{"formula": "Hf2V3Co", "sg": "R-3m", "case": "(21-31) surface, no spin", "xc": "DFT (r2SCAN)", "surface energy [J m-2]": 2.77}
{"formula": "tetragonal Al2Ir3Ti3 (001)", "sg": "P4/mmm, no. 123", "xc": "DFT (r2SCAN)", "remark": "perhaps lowered by a distortion", "surface energy [J m-2]": 1.91}
{"formula": "Mn3Pt5", "sg": "Cmmm", "case": "(110) surface", "xc": "DFT (r2SCAN)", "surface energy [J m-2]": 2.07}
{"formula": "monoclinic HgAg2GeTe3S (010)", "sg": "Cm, no. 8", "xc": "r²SCAN+rVV10", "surface energy [J m-2]": 0.44}
{"formula": "Hf2AuAl3", "sg": "R-3m", "case": "(01-15) surface", "xc": "DFT (r2SCAN)", "surface energy [J m-2]": 1.91}
{"formula": "YZr3N4", "sg": "C2/m", "case": "(101) surface", "xc": "DFT (r2SCAN)", "surface energy [J m-2]": 1.48}
{"formula": "tetragonal CuAg3La20S32 (312)", "sg": "I-4, no. 82", "xc": "DFT (r2SCAN)", "surface energy [J m-2]": 0.61}
{"formula": "orthorhombic MgNa2Te2 (010)", "sg": "Ibam, no. 72", "xc": "DFT (r2SCAN)", "surface energy [J m-2]": 0.21}
{"formula": "hexagonal Pd5Ba (11-20)", "sg": "P6/mmm, no. 191", "xc": "DFT (r2SCAN)", "surface energy [J m-2]": 1.26}
{"formula": "stannite SnCdCu2Te4 (001)", "xc": "r²SCAN+rVV10", "surface energy [J m-2]": 0.41}
{"formula": "orthorhombic Bi4La5Se (105)", "sg": "Immm, no. 71", "xc": "r²SCAN+rVV10", "surface energy [J m-2]": 0.64}
{"formula": "rhombohedral BiPr3O6 (0001)", "sg": "R-3, no. 148", "xc": "DFT (r2SCAN)", "remark": "may be polar", "surface energy [J m-2]": 0.95}
{"formula": "Ti4Nb3Mo2", "sg": "P-1", "case": "(01-3) surface", "xc": "DFT (PBEsol)", "surface energy [J m-2]": 2.28}
{"formula": "orthorhombic In2SrS4 (111)", "sg": "Pnma, no. 62", "xc": "r²SCAN+rVV10", "surface energy [J m-2]": 0.78}
{"formula": "monoclinic AlGa7Gd24O48 (11-1)", "sg": "Cm, no. 8", "xc": "DFT (r2SCAN)", "remark": "may be polar", "surface energy [J m-2]": 1.32}
{"formula": "orthorhombic CdPt2Sb (210)", "sg": "Pbcm, no. 57", "xc": "r²SCAN+rVV10", "surface energy [J m-2]": 1.09}
{"formula": "rhombohedral In4ZnP4S (11-23)", "sg": "R3m, no. 160", "xc": "DFT (r2SCAN)", "remark": "may be polar", "surface energy [J m-2]": 0.81}
{"formula": "LiAg4Sb", "sg": "Cmmm", "case": "(151) surface", "xc": "DFT (r2SCAN)", "surface energy [J m-2]": 0.68}
{"formula": "Rb16Hg7ZnF32", "sg": "Pmmm", "case": "(201) surface", "xc": "DFT (r2SCAN)", "surface energy [J m-2]": 0.29}
{"formula": "tetragonal CdTl2Br2Cl2 (001)", "sg": "I4/mmm, no. 139", "xc": "r²SCAN+rVV10", "surface energy [J m-2]": 0.19}
{"formula": "monoclinic In6S7 (10-2)", "sg": "P21/m, no. 11", "xc": "r²SCAN+rVV10", "surface energy [J m-2]": 0.43}
{"formula": "orthorhombic Rh14Sr5B10 (111)", "sg": "Fmmm, no. 69", "xc": "DFT (r2SCAN)", "surface energy [J m-2]": 1.69}
{"formula": "cubic AlCuLi2 (331)", "sg": "F-43m, no. 216", "xc": "DFT (r2SCAN)", "surface energy [J m-2]": 0.97}
{"formula": "triclinic Te3SeO8 (001)", "sg": "P-1, no. 2", "xc": "r²SCAN+rVV10", "surface energy [J m-2]": 0.22}
{"formula": "orthorhombic GaCo2Mn2Ge (011)", "sg": "Pmc21, no. 26", "xc": "DFT (r2SCAN)", "surface energy [J m-2]": 1.35}
{"formula": "cubic Ga16Rh7Zr6 (110)", "sg": "Fm-3m, no. 225", "xc": "DFT (PBEsol)", "surface energy [J m-2]": 1.57}
{"formula": "olivine-type HoNaGeO4 (010)", "xc": "DFT (r2SCAN)", "surface energy [J m-2]": 0.99}
{"formula": "Nb5Si2As", "sg": "I4/mcm", "case": "(110) surface", "xc": "r²SCAN+rVV10", "surface energy [J m-2]": 2.55}
{"formula": "Zn31SnO16Se16", "sg": "C2", "case": "(210) surface", "xc": "DFT (r2SCAN)", "surface energy [J m-2]": 0.50}
{"formula": "tetragonal Cu4TlS3 (001)", "sg": "P4/mmm, no. 123", "xc": "DFT (r2SCAN)", "surface energy [J m-2]": 0.21}
{"formula": "hexagonal InAgSc (10-11)", "sg": "P-62m, no. 189", "xc": "DFT (r2SCAN)", "surface energy [J m-2]": 1.20}
{"formula": "orthorhombic NbLa2O5 (101)", "sg": "Pnma, no. 62", "xc": "DFT (r2SCAN)", "surface energy [J m-2]": 0.54}